1. NaH2PO4 [#43], gap: HSE06: the Bethe-Salpeter equation (on r2SCAN's bands, from HSE06's gap) first bright exciton energy (based on the HSE06 gap) 6.46 eV